Calculated properties

Q: What does r2SCAN meta-GGA give for NdBi$_{2}$O$_{4}$I in P4/mmm (remark: 4f levels left out)?
A: The energy above hull (E$_{hull}$) is 0.0 meV atom⁻¹, the calculated density is 8.11 g/cm^3 and the E$_{form}$ (SOC) is -1.943 eV per atom.